Calculated properties

YScTa₂O₈ (P2, #3) by r²SCAN (remark: doubtful: it includes the strain energy of another functional's geometry) -> mixing energy relative to YTaO₄ and ScTaO₄ in the P2/c structure 20.66 meV per atom